crystal	space group	case	method	result	lab value
Li4OCl2	I4/mmm	-	DFT-LDA	ε_s 15.8	-
chalcopyrite cadmium silicon phosphide	-	under uniaxial strain of +0.5% in the [100] direction	HSE	computed direct band gap 1.995 eV; total energy per atom referenced to zero strain 0.141 meV/atom; axial stress under uniaxial loading (tensile positive) 0.428 GPa	unstrained CdSiP2 (chalcopyrite, I-42d): smallest direct gap = 2.65 eV (293 K, thermoreflectance)